Simulation summary

The initial uptake of bis(ethylcyclopentadienyl)ruthenium after the inhibitor ethanol (100 Pa; a full layer wherever it stays) on adsorbate-free TiN(100) versus a-Si3N4 with coverages of 4.3 NH2 nm⁻² and 4.3 NH nm⁻² (precursor at 10 Pa) was studied in transition-state theory on optB88-vdW//r2SCAN+rVV10 (no better than guessing on published processes) (remark: r2SCAN+rVV10 missed its lab check on sticking probabilities; first steps on ideal surfaces, not a film's selectivity; one patch of a glass that a learned potential made; the slab has a lower form; this approach missed its lab check on selectivity; uptake on Si3N4 is rough; uptake on TiN(100) is rough), where its log10 of the uptake rate on TiN(100) over that on Si3N4 at 150 °C equals -5.1, its log10 of the uptake rate on TiN(100) over that on Si3N4 at 250 °C equals -4.0 and its log10 of the uptake rate on TiN(100) over that on Si3N4 at 350 °C equals -3.2.